Calculated properties

r2SCAN meta-GGA run on Au6NiPd12 (space group R-3) finished: occupation n_3d per Ni atom = 8.5, occupied Ni 3d band center relative to the Fermi level = -2.62 eV, occupation n_4d per Pd atom = 9.4, occupied Pd 4d band center relative to the Fermi level = -2.28 eV, occupation n_5d per Au atom = 9.7, occupied Au 5d band center relative to the Fermi level = -4.04 eV
r2SCAN meta-GGA run on GaLaSc (space group Cmcm) finished: occupation n_4s per Ga atom = 1.3, occupied Ga 4s band center relative to the Fermi level = -5.79 eV, occupation n_4p per Ga atom = 2.6, occupied Ga 4p band center relative to the Fermi level = -1.17 eV
r2SCAN meta-GGA run on GaHfO6Sb (space group P4_2nm) finished: occupation n_5s per Sb atom = 0.7, occupied Sb 5s band centre relative to the VBM = -8.24 eV, occupation n_5p per Sb atom = 1.1, occupied Sb 5p band centre relative to the VBM = -4.85 eV, occupation n_2p per O atom = 5.0, occupied O 2p band centre relative to the VBM = -2.61 eV
r2SCAN meta-GGA run on Pd12Sn3Te (space group P4/mmm) finished: occupation n_4d per Pd atom = 9.4, occupied Pd 4d band center relative to the Fermi level = -2.95 eV, occupation n_5s per Sn atom = 1.4, occupied Sn 5s band center relative to the Fermi level = -7.88 eV, occupation n_5p per Sn atom = 2.4, occupied Sn 5p band center relative to the Fermi level = -4.51 eV
r2SCAN meta-GGA run on MgAg2ZnIn (space group P3m1) finished: occupation n_5p per In atom = 2.9, occupied In 5p band center relative to the Fermi level = -2.68 eV
r2SCAN+rVV10 run on Cs2Hg3Ti2S8 (space group P-1) finished: occupation n_3p per S atom = 4.8, occupied S 3p band centre relative to the VBM = -1.83 eV
r2SCAN+U+rVV10 run on Br4Cl2Cs2Mn (space group I4/mmm) finished: occupation n_5p per Cs atom = 6.0, occupied Cs 5p band centre relative to the VBM = -6.52 eV, occupation n_3d per Mn atom = 5.1, occupied Mn 3d band centre relative to the VBM = -4.21 eV, occupation n_4p per Br atom = 5.5, occupied Br 4p band centre relative to the VBM = -1.56 eV
r2SCAN meta-GGA run on GaIn2La2 (space group C2/m) finished: occupation n_5p per In atom = 2.1, occupied In 5p band center relative to the Fermi level = -1.76 eV, occupation n_4s per Ga atom = 1.1, occupied Ga 4s band center relative to the Fermi level = -6.27 eV, occupation n_4p per Ga atom = 2.2, occupied Ga 4p band center relative to the Fermi level = -2.07 eV
r2SCAN meta-GGA run on Hf2RhGe2 (space group P4/mbm) finished: occupation n_4p per Ge atom = 2.9, occupied Ge 4p band center relative to the Fermi level = -4.19 eV
r2SCAN meta-GGA run on La3N6TaY2 (space group C2/m) finished: occupation n_5d per Ta atom = 2.7, occupied Ta 5d band center relative to the Fermi level = -4.17 eV, occupation n_2p per N atom = 4.0, occupied N 2p band center relative to the Fermi level = -3.37 eV
r2SCAN+rVV10 run on TlLuTe2 (space group R-3m) finished: occupation n_5s per Te atom = 1.7, occupied Te 5s band centre relative to the VBM = -11.50 eV, occupation n_5p per Te atom = 4.5, occupied Te 5p band centre relative to the VBM = -2.96 eV
r2SCAN meta-GGA run on F2NaO2V (space group P2_1) finished: occupation n_3d per V atom = 2.8, occupied V 3d band centre relative to the VBM = -3.27 eV, occupation n_2p per O atom = 4.7, occupied O 2p band centre relative to the VBM = -1.94 eV, occupation n_2p per F atom = 5.6, occupied F 2p band centre relative to the VBM = -2.94 eV
r2SCAN+rVV10 run on LaSbTeY (space group R3m) finished: occupation n_5p per Sb atom = 3.8, occupied Sb 5p band center relative to the Fermi level = -2.74 eV, occupation n_5s per Te atom = 1.6, occupied Te 5s band center relative to the Fermi level = -12.40 eV, occupation n_5p per Te atom = 4.5, occupied Te 5p band center relative to the Fermi level = -4.12 eV
r2SCAN meta-GGA run on BaO8ScV2 (space group P-3m1) finished: occupation n_2p per O atom = 4.8, occupied O 2p band center relative to the Fermi level = -1.84 eV
r2SCAN meta-GGA run on Hf2VB6 (space group P6/mmm) finished: occupation n_5d per Hf atom = 3.0, occupied Hf 5d band center relative to the Fermi level = -4.49 eV, occupation n_3d per V atom = 3.8, occupied V 3d band center relative to the Fermi level = -2.66 eV, occupation n_2p per B atom = 2.5, occupied B 2p band center relative to the Fermi level = -5.45 eV
r2SCAN+rVV10 run on Cs2I4Pt (space group I4/mmm) finished: occupation n_5p per Cs atom = 6.0, occupied Cs 5p band centre relative to the VBM = -7.52 eV, occupation n_5d per Pt atom = 9.0, occupied Pt 5d band centre relative to the VBM = -1.58 eV, occupation n_5p per I atom = 5.4, occupied I 5p band centre relative to the VBM = -1.66 eV
r2SCAN meta-GGA run on CoMgZn2 (space group I4/mmm) finished: occupation n_3d per Co atom = 8.1, occupied Co 3d band center relative to the Fermi level = -1.92 eV, occupation n_3d per Zn atom = 10, occupied Zn 3d band center relative to the Fermi level = -7.47 eV
r2SCAN meta-GGA run on Ga2La8Rh (space group C2/m) finished: occupation n_4s per Ga atom = 1.2, occupied Ga 4s band center relative to the Fermi level = -5.87 eV, occupation n_4p per Ga atom = 2.1, occupied Ga 4p band center relative to the Fermi level = -1.37 eV
r2SCAN meta-GGA run on La2RhIr4B4 (space group Fmmm) finished: occupation n_5d per Ir atom = 7.8, occupied Ir 5d band center relative to the Fermi level = -4.12 eV, occupation n_2p per B atom = 2.5, occupied B 2p band center relative to the Fermi level = -4.70 eV
r2SCAN+rVV10 run on LaNa2Te4Y (space group P2/m) finished: occupation n_5p per Te atom = 4.8, occupied Te 5p band centre relative to the VBM = -1.56 eV
r2SCAN meta-GGA run on LaMgPdSn2 (space group I-4m2) finished: occupation n_5s per Sn atom = 1.4, occupied Sn 5s band center relative to the Fermi level = -7.86 eV, occupation n_5p per Sn atom = 3.2, occupied Sn 5p band center relative to the Fermi level = -2.66 eV
r2SCAN meta-GGA run on Zr10CoSb5 (space group I422) finished: occupation n_5p per Sb atom = 3.6, occupied Sb 5p band center relative to the Fermi level = -3.72 eV
r2SCAN meta-GGA run on C2F5LaN4Sr3 (space group Cm) finished: occupation n_5d per La atom = 1.1, occupied La 5d band centre relative to the VBM = -4.25 eV, occupation n_4f per La atom = 0.2, occupied La 4f band centre relative to the VBM = -3.20 eV, occupation n_2p per C atom = 1.9, occupied C 2p band centre relative to the VBM = -4.31 eV
r2SCAN meta-GGA run on WIr2 (space group Pnma) finished: occupation n_5d per W atom = 4.9, occupied W 5d band center relative to the Fermi level = -3.60 eV, occupation n_5d per Ir atom = 7.8, occupied Ir 5d band center relative to the Fermi level = -3.95 eV